compound, system, theory, remark, result
hydroxylated (-111) surface of monoclinic HfO2 with 2.3 terminal and 2.3 bridging OH groups per nm², "C atom (bonded to H and 2 C; one of 4 alike) of intact adsorbed benzotriazole, areal coverage of 0.76 per square nanometer", HSE06 ΔSCF on r2SCAN+rVV10 geometries, "its lab check passed, but had no case like this", "C 1s core-level binding energy (CLBE, from the surface's pre-adsorption vacuum level, aligned to one measured peak) 290.46 eV"
bare (110)-oriented tungsten surface, "C atom (in C8H13Pt; bonded to H and 2 C, and to 2 W of the surface; one of 2 alike) of reacted Pt(MeCp)Me3 (split into C8H13Pt (on W) and CH3 (on W)), areal coverage of 0.88 per square nanometer", PBEsol ΔSCF on r2SCAN+rVV10 geometries, "its lab check passed, but had no case like this; other products may be lower", Fermi-referenced C 1s XPS binding energy calibrated to a single measured peak 284.47 eV